{"formula": "(101)-oriented Ra2TeH2 surface", "sg": "I4/mmm, tetragonal", "case": "12.7 Å thick", "xc": "HSE06 hybrid DFT", "theoretical VBM–CBM gap [eV]": 2.16}
{"formula": "CsRbTeCl4Br2", "sg": "I-4m2, tetragonal", "xc": "DSH", "theoretical VBM–CBM gap [eV]": 4.40}
{"formula": "V4N3", "sg": "I4/mmm, tetragonal", "xc": "HISS", "theoretical VBM–CBM gap [eV]": 0.00}
{"formula": "Ag2La4HgSn", "sg": "Pmmm, orthorhombic", "xc": "DFT-LDA", "theoretical VBM–CBM gap [eV]": 0.00}
{"formula": "BaCa2RuFe2O9", "sg": "P3m1", "xc": "HSEsol", "theoretical VBM–CBM gap [eV]": 0.00}
{"formula": "TaSn2S2Se4", "sg": "C2/m, monoclinic", "xc": "HSE06+D3(BJ)", "theoretical VBM–CBM gap [eV]": 0.00}
{"formula": "PdNiCu2", "sg": "R-3m, rhombohedral", "xc": "DFT (PBEsol)", "theoretical VBM–CBM gap [eV]": 0.00}
{"formula": "FrRbK2Cl4", "sg": "P2/m, monoclinic", "xc": "HSE06 hybrid DFT", "theoretical VBM–CBM gap [eV]": 5.95}
{"formula": "(001)-oriented Au2Ag surface", "sg": "I4/mmm, tetragonal", "case": "18.4 Å thick", "xc": "BEEF-vdW", "theoretical VBM–CBM gap [eV]": 0.00}
{"formula": "(001)-oriented BaPt4In6 surface", "sg": "I-42m, tetragonal", "case": "5.0 Å thick", "xc": "HSE06 hybrid DFT", "theoretical VBM–CBM gap [eV]": 0.00}
{"formula": "ScGeSe", "sg": "P4/nmm", "case": "(100) surface, 11.0 Å film", "xc": "r2SCAN meta-GGA", "theoretical VBM–CBM gap [eV]": 0.00}
{"formula": "BeZnTe2", "sg": "Cm", "xc": "GW (G0W0@r²SCAN)", "theoretical VBM–CBM gap [eV]": 2.78}
{"formula": "MgSc3Fe2", "sg": "P4/mmm, tetragonal", "xc": "HSE06 hybrid DFT", "theoretical VBM–CBM gap [eV]": 0.00}
{"formula": "(001)-oriented FeSeS surface", "sg": "P213, cubic", "case": "13.8 Å thick", "xc": "HSE12", "theoretical VBM–CBM gap [eV]": 2.91}
{"formula": "Sr2AlO4", "sg": "I4/mmm, tetragonal", "xc": "HISS", "theoretical VBM–CBM gap [eV]": 0.00}
{"formula": "(100)-oriented RbK2OsO4 surface", "sg": "I-4m2, tetragonal", "case": "12.7 Å thick", "xc": "r²SCAN+rVV10", "remark": "doubtful: the gap is so narrow that the bands may be crossed or inverted", "theoretical VBM–CBM gap [eV]": 0.04}
{"formula": "L12 TiPt3", "sg": "Pm-3m", "case": "(311) surface, 3.5 Å film", "xc": "DFT (PBEsol)", "theoretical VBM–CBM gap [eV]": 0.00}
{"formula": "(110)-oriented In5Sn6 surface", "sg": "C2/m, monoclinic", "case": "10.8 Å thick", "xc": "HISS", "theoretical VBM–CBM gap [eV]": 0.00}
{"formula": "(001)-oriented ZrCuGe surface", "sg": "Pnma, orthorhombic", "case": "14.6 Å thick", "xc": "DFT (PBEsol)", "theoretical VBM–CBM gap [eV]": 0.00}
{"formula": "(010)-oriented In2AlAs2Sb surface", "sg": "Cm, monoclinic", "case": "4.3 Å thick", "xc": "DFT-LDA", "theoretical VBM–CBM gap [eV]": 1.48}
{"formula": "α-MgCl2", "case": "two-dimensional structure, 1-layer", "xc": "evGW0@PBEsol", "remark": "doubtful", "theoretical VBM–CBM gap [eV]": 9.80, "experiment": "bulk MgCl2 (R-3m): band gap 9.2 eV"}
{"formula": "(10-11)-oriented RuNi2Cu2 surface", "sg": "R-3m, rhombohedral", "case": "8.8 Å thick", "xc": "r2SCAN meta-GGA", "theoretical VBM–CBM gap [eV]": 0.00}
{"formula": "Li2ZrCoCu2Al3", "sg": "Amm2, orthorhombic", "xc": "DFT-LDA", "theoretical VBM–CBM gap [eV]": 0.00}
{"formula": "(010)-oriented Mg2NiGa3 surface", "sg": "Cmcm, orthorhombic", "case": "12.7 Å thick", "xc": "HSE12", "theoretical VBM–CBM gap [eV]": 0.00}
{"formula": "α-Fe2O3", "sg": "R-3c", "case": "(11-20) surface, 9.4 Å film", "xc": "HSE06 hybrid DFT", "theoretical VBM–CBM gap [eV]": 0.43, "experiment": "bulk Fe2O3 (α, R-3c): band gap 2.2 eV (pure)"}
{"formula": "(001)-oriented SrAgBi surface", "sg": "P4/nmm, tetragonal", "case": "22.5 Å thick", "xc": "HSE06 hybrid DFT", "theoretical VBM–CBM gap [eV]": 0.00}
{"formula": "SrCaMgP2", "case": "slab model of the (110) surface, about 8 Å thick, orientation given in the ordered crystal's axes, with cadmium in place of the outermost calcium", "xc": "DFT-LDA", "theoretical VBM–CBM gap [eV]": 0.83}
{"formula": "Sb4As2TeS3", "sg": "Cm, monoclinic", "xc": "HSE06+D3(BJ)", "theoretical VBM–CBM gap [eV]": 0.57}
{"formula": "(10-10)-oriented LaPdSn surface", "sg": "P-62m, hexagonal", "case": "19.7 Å thick", "xc": "r²SCAN+SOC", "theoretical VBM–CBM gap [eV]": 0.00}
{"formula": "(0001)-oriented Co3Zn2Ge2 surface", "sg": "R-3m, rhombohedral", "case": "19.3 Å thick", "xc": "rVV10", "theoretical VBM–CBM gap [eV]": 0.00}
{"formula": "(010)-oriented ordered Mg0.5Cd0.5Te surface", "sg": "C2/m, monoclinic", "case": "8.4 Å thick", "xc": "r2SCAN meta-GGA", "theoretical VBM–CBM gap [eV]": 0.59}
{"formula": "YSc2InN4", "sg": "P2/m", "xc": "r2SCAN meta-GGA", "theoretical VBM–CBM gap [eV]": 1.21}